Ni$_2$AuIn$_4$ (space group R$\bar{3}$m, No. 166) by PET-OMat-S (machine-learned potential) => polycrystalline shear modulus in the Voigt-Reuss-Hill approximation 24.21 GPa, E$_{Hill}$ 65.39 GPa, elastic tensor component C$_{11}$ 95.37 GPa, elastic tensor component C$_{12}$ 57.32 GPa, elastic tensor component C$_{13}$ 59.46 GPa, elastic tensor component C$_{33}$ 114.5 GPa
Sr$_6$PtBi$_2$ (space group P$\bar{6}$2m, No. 189) by PET-OMat-S (machine-learned potential) => polycrystalline shear modulus in the Voigt-Reuss-Hill approximation 14.79 GPa, E$_{Hill}$ 37.62 GPa, elastic tensor component C$_{11}$ 45.64 GPa, elastic tensor component C$_{12}$ 18.77 GPa, elastic tensor component C$_{13}$ 18.08 GPa, elastic tensor component C$_{33}$ 46.02 GPa
Zr$_8$Si (space group I4/mmm, No. 139) by MACE-MPA-0 (machine-learned potential) (remark: doubtful: it relaxed to a cell whose proportions differ from the given one's by over 8%) => polycrystalline shear modulus in the Voigt-Reuss-Hill approximation 25.81 GPa, E$_{Hill}$ 70.99 GPa, elastic tensor component C$_{11}$ 109.7 GPa, elastic tensor component C$_{12}$ 83.11 GPa, elastic tensor component C$_{13}$ 88.09 GPa, elastic tensor component C$_{33}$ 120.2 GPa
TaSe$_2$H (space group Cm, No. 8) by HSE06+D3 => polycrystalline shear modulus in the Voigt-Reuss-Hill approximation 30.33 GPa, E$_{Hill}$ 74.75 GPa, Poisson's ratio (Hill) 0.232
K$_2$Li$_4$LuScSb$_4$ (space group C2/m, No. 12) by PET-OMat-S (machine-learned potential) => polycrystalline shear modulus in the Voigt-Reuss-Hill approximation 18.46 GPa, E$_{Hill}$ 44.65 GPa, highest Gamma-point phonon wavenumber of the calculated cell 421.9 1/cm, ΔE$_{mix}$ vs. P$\bar{3}$m1 KLi$_2$LuSb$_2$ and P$\bar{3}$m1 KLi$_2$ScSb$_2$ 1.179 meV per atom, Poisson's ratio (Hill) 0.210, longitudinal wave speed c$_L$ in a polycrystal 3.443 km s⁻¹
Sc$_2$NO (space group C2/c, No. 15) by SevenNet-l3i5 (machine-learned potential) => polycrystalline shear modulus in the Voigt-Reuss-Hill approximation 100.7 GPa, E$_{Hill}$ 255.7 GPa, Poisson's ratio (Hill) 0.269, longitudinal wave speed c$_L$ in a polycrystal 8.512 km s⁻¹, S-wave velocity of the polycrystalline material 4.783 km s⁻¹, Debye temperature from elastic constants 706.0 K
HfMoN (space group P4/nmm) by MACE-MPA-0 (machine-learned potential) => polycrystalline shear modulus in the Voigt-Reuss-Hill approximation 129.2 GPa, E$_{Hill}$ 339.0 GPa, elastic tensor component C$_{11}$ 476.8 GPa, elastic tensor component C$_{12}$ 192.7 GPa, elastic tensor component C$_{13}$ 209.0 GPa, elastic tensor component C$_{33}$ 530.2 GPa
Sc$_4$Pd$_2$NiZn (space group R$\bar{3}$m, No. 166) by PET-OMat-S (machine-learned potential) => polycrystalline shear modulus in the Voigt-Reuss-Hill approximation 31.75 GPa, E$_{Hill}$ 85.91 GPa, elastic tensor component C$_{11}$ 147.0 GPa, elastic tensor component C$_{12}$ 77.72 GPa, elastic tensor component C$_{13}$ 67.21 GPa, elastic tensor component C$_{33}$ 157.7 GPa
MoPt$_3$Ni$_3$ (space group P6$_3$/m, No. 176) by SevenNet-l3i5 (machine-learned potential) => polycrystalline shear modulus in the Voigt-Reuss-Hill approximation 27.52 GPa, E$_{Hill}$ 78.00 GPa, elastic tensor component C$_{11}$ 213.3 GPa, elastic tensor component C$_{12}$ 157.5 GPa, elastic tensor component C$_{13}$ 103.3 GPa, elastic tensor component C$_{33}$ 252.3 GPa
LiBeAs (space group P6$_3$mc, No. 186) by MACE-MPA-0 (machine-learned potential) => polycrystalline shear modulus in the Voigt-Reuss-Hill approximation 44.96 GPa, E$_{Hill}$ 113.3 GPa, elastic tensor component C$_{11}$ 137.3 GPa, elastic tensor component C$_{12}$ 65.34 GPa, elastic tensor component C$_{13}$ 39.50 GPa, elastic tensor component C$_{33}$ 144.4 GPa
Ta7NbN6 (space group C2/m) by PET-OMat-S (machine-learned potential) => polycrystalline shear modulus in the Voigt-Reuss-Hill approximation 158.4 GPa, E$_{Hill}$ 403.9 GPa, highest Gamma-point phonon wavenumber of the calculated cell 620.5 1/cm, ΔE$_{mix}$ vs. I4/mmm Nb$_4$N$_3$ and I4/mmm Ta$_4$N$_3$ -5.101 meV per atom, Poisson's ratio (Hill) 0.275, longitudinal wave speed c$_L$ in a polycrystal 5.981 km s⁻¹
Au$_2$Ag$_7$PdSn$_2$ (space group Cm, No. 8) by MACE-MPA-0 (machine-learned potential) => polycrystalline shear modulus in the Voigt-Reuss-Hill approximation 19.42 GPa, E$_{Hill}$ 53.79 GPa, highest Gamma-point phonon wavenumber of the calculated cell 144.3 1/cm, Poisson's ratio (Hill) 0.385, longitudinal wave speed c$_L$ in a polycrystal 3.065 km s⁻¹, S-wave velocity of the polycrystalline material 1.327 km s⁻¹
LiCu$_2$TaSe$_3$S (space group Cm, No. 8) by SevenNet-0 (machine-learned potential) => polycrystalline shear modulus in the Voigt-Reuss-Hill approximation 9.81 GPa, E$_{Hill}$ 25.06 GPa, highest Gamma-point phonon wavenumber of the calculated cell 373.9 1/cm, ΔE$_{mix}$ vs. P$\bar{4}$2m LiCu$_2$TaSe$_4$ and P$\bar{4}$2m LiCu$_2$TaS$_4$ -1.910 meV per atom, Poisson's ratio (Hill) 0.278, longitudinal wave speed c$_L$ in a polycrystal 2.570 km s⁻¹
La2ScPd4Sb3 (space group P-4m2) by PET-OMat-S (machine-learned potential) => polycrystalline shear modulus in the Voigt-Reuss-Hill approximation 22.24 GPa, E$_{Hill}$ 61.42 GPa, elastic tensor component C$_{11}$ 121.1 GPa, elastic tensor component C$_{12}$ 59.05 GPa, elastic tensor component C$_{13}$ 73.40 GPa, elastic tensor component C$_{33}$ 119.7 GPa
AgAlTe$_2$ (space group Pmn2$_1$, No. 31) by SevenNet-0 (machine-learned potential) => polycrystalline shear modulus in the Voigt-Reuss-Hill approximation 9.96 GPa, E$_{Hill}$ 27.48 GPa, Poisson's ratio (Hill) 0.379, longitudinal wave speed c$_L$ in a polycrystal 3.172 km s⁻¹, S-wave velocity of the polycrystalline material 1.400 km s⁻¹, Debye temperature from elastic constants 148.4 K
CoNi$_5$Cu$_4$ (space group P4/mmm, No. 123) by EAM (force field) => polycrystalline shear modulus in the Voigt-Reuss-Hill approximation 74.44 GPa, E$_{Hill}$ 191.8 GPa, elastic tensor component C$_{11}$ 276.8 GPa, elastic tensor component C$_{12}$ 57.76 GPa, elastic tensor component C$_{13}$ 122.2 GPa, elastic tensor component C$_{33}$ 203.3 GPa
Hf$_2$C (space group P$\bar{3}$m1, No. 164) by PET-OMat-S (machine-learned potential) => polycrystalline shear modulus in the Voigt-Reuss-Hill approximation 49.01 GPa, E$_{Hill}$ 132.0 GPa, elastic tensor component C$_{11}$ 311.5 GPa, elastic tensor component C$_{12}$ 72.86 GPa, elastic tensor component C$_{13}$ 60.53 GPa, elastic tensor component C$_{33}$ 285.2 GPa
TaCo$_8$ (space group I4/mmm, No. 139) by PET-OMat-S (machine-learned potential) => polycrystalline shear modulus in the Voigt-Reuss-Hill approximation 85.21 GPa, E$_{Hill}$ 222.0 GPa, elastic tensor component C$_{11}$ 319.4 GPa, elastic tensor component C$_{12}$ 86.33 GPa, elastic tensor component C$_{13}$ 154.0 GPa, elastic tensor component C$_{33}$ 260.5 GPa
Cd$_4$ZnS$_4$Te (space group Imm2, No. 44) by PET-OMat-S (machine-learned potential) => polycrystalline shear modulus in the Voigt-Reuss-Hill approximation 16.70 GPa, E$_{Hill}$ 45.17 GPa, Poisson's ratio (Hill) 0.352, longitudinal wave speed c$_L$ in a polycrystal 3.903 km s⁻¹, S-wave velocity of the polycrystalline material 1.865 km s⁻¹, Debye temperature from elastic constants 209.1 K
RhPdAs (space group P$\bar{6}$2m, No. 189) by MACE-MPA-0 (machine-learned potential) => polycrystalline shear modulus in the Voigt-Reuss-Hill approximation 40.75 GPa, E$_{Hill}$ 113.9 GPa, elastic tensor component C$_{11}$ 246.0 GPa, elastic tensor component C$_{12}$ 177.2 GPa, elastic tensor component C$_{13}$ 157.1 GPa, elastic tensor component C$_{33}$ 208.2 GPa
Ti3Fe2Al (space group P4/mmm) by EAM (force field) (remark: doubtful: it relaxed to a cell whose proportions differ from the given one's by over 8%) => polycrystalline shear modulus in the Voigt-Reuss-Hill approximation 31.03 GPa, E$_{Hill}$ 83.01 GPa, elastic tensor component C$_{11}$ 129.3 GPa, elastic tensor component C$_{12}$ 57.81 GPa, elastic tensor component C$_{13}$ 79.84 GPa, elastic tensor component C$_{33}$ 85.47 GPa
MnCoPdAu6 (space group Cm) by MACE-MPA-0 (machine-learned potential) => polycrystalline shear modulus in the Voigt-Reuss-Hill approximation 33.70 GPa, E$_{Hill}$ 93.53 GPa, highest Gamma-point phonon wavenumber of the calculated cell 172.5 1/cm, ΔE$_{mix}$ vs. C2/m Mn$_2$PdAu$_6$ and C2/m Co$_2$PdAu$_6$ -1.992 meV per atom, Poisson's ratio (Hill) 0.388, longitudinal wave speed c$_L$ in a polycrystal 3.451 km s⁻¹
SnSi$_5$C$_6$ (space group R3, No. 146) by SevenNet-0+D3(BJ) (machine-learned potential) => polycrystalline shear modulus in the Voigt-Reuss-Hill approximation 115.1 GPa, E$_{Hill}$ 292.8 GPa, elastic tensor component C$_{11}$ 393.6 GPa, elastic tensor component C$_{12}$ 164.8 GPa, elastic tensor component C$_{13}$ 105.5 GPa, elastic tensor component C$_{33}$ 392.3 GPa
MnCo$_3$ (space group P$\bar{6}$m2, No. 187) by MEAM (force field) => polycrystalline shear modulus in the Voigt-Reuss-Hill approximation 71.26 GPa, E$_{Hill}$ 189.4 GPa, elastic tensor component C$_{11}$ 293.1 GPa, elastic tensor component C$_{12}$ 137.7 GPa, elastic tensor component C$_{13}$ 124.7 GPa, elastic tensor component C$_{33}$ 298.3 GPa